Computed values

Q: What does PBEsol+D3 give for LuInI6 (C2)?
A: The electron effective mass is 0.96 m_e.

Q: What does LDA give for In2SeS (P6_3mc)?
A: The electron effective mass is 0.08 m_e.

Q: What does TM give for Sr2RhGa6 (P-3m1) (remark: doubtful: it includes the strain energy of another functional's geometry)?
A: The E_form is -0.48 eV/atom.

Q: What does r2SCAN give for substitutional Hg on the In site (site 1 of 4) in Al3In4P6As (R3m) (1 in every 12 substituted)?
A: The length of lattice vector a is 4.055 Å, the lattice parameter c is 70.03 Å, the average bond length at the dopant site (4 nearest neighbors) is 2.551 Å and the relative change in volume per atom is -0.231 %.

Q: What does r2SCAN+SOC give for BaMg6Zn4 (P-6m2)?
A: The density of states within about 0.4 eV of the Fermi energy is 0.385 states/eV per atom.

Task: estimate the r2SCAN+SOC result for substitutional Zr on the Y site in Rh4Y2MgP3 (C222) (1 in every 6 substituted).
Answer: density of states within about 0.4 eV of the Fermi energy 0.431 states/eV per atom

Task: estimate the HSE06 result for the (010) facet of GaAuTe3 (P-1) (d_slab = 12.8 Å).
Answer: E_vac − E_CBM 4.48 eV

Q: What does r2SCAN give for CsNa2TaSeS3 (Cm)?
A: The average volume per atom is 30.4 Å³ per atom.

Task: estimate the r2SCAN+SOC result for the (110) facet of GaAgSc2 (P4/mmm) (d_slab = 11.7 Å).
Answer: electron work function 3.79 eV

Task: estimate the r2SCAN0 result for substitutional Ta on the Mo site (site 1 of 2) in lithium aluminum molybdate (LiAlMo2O8) (P-1) (1 in every 8 substituted).
Answer: calculated highest occupied to lowest unoccupied eigenvalue gap 3.898 eV, cell spin magnetic moment 1 μ_B and maximum spin magnetic moment on a single atom 0.836 μ_B

Q: What does r2SCAN give for SrScCuSSe2 (Cmcm)?
A: The calculated band-gap energy is 0.98 eV.

Q: What does HSE06 give for substitutional Si on the Al site (site 2 of 3) in Al3In4P3As4 (Cm) (1 in every 9 substituted) (remark: doubtful)?
A: The ΔE_sub is 2.24 eV.

Q: What does LDA give for the (111) facet of RuCa2H6 (Fm-3m) (d_slab = 12.3 Å)?
A: The E_vac − E_CBM is 1.73 eV.

Task: estimate the LDA result for the (10-10) facet of cesium magnesium triiodide (CsMgI3) (P6_3/mmc) (d_slab = 21.1 Å) (remark: doubtful: it includes the strain energy of another functional's geometry).
Answer: γ_surf 0.09 J/m^2

Task: estimate the PBEsol result for the (110) facet of BiAgSF2 (Cmcm) (d_slab = 11.0 Å) (remark: doubtful: the cells may differ in a second way, such as a distortion that only some of them made, so their differences needn't come from the stated change).
Answer: γ_surf 0.25 J/m^2

Q: What does PBEsol give for Fe5Ga3N (I4mm)?
A: The average volume per atom is 10.9 Å³ per atom.